DFT results

Q: What does r2SCAN+rVV10 give for amorphous 41.7Ta2O5–25Bi2O3–33.3TiO2 (mol%) (remark: a learned potential made the glass)?
A: The density is 7.528 g/cm³, the Young's modulus is 79.4 GPa, the mean coordination of the cations is 5.69, the mean bond length is 2.070 Å and the formation energy is -2.69 eV/atom.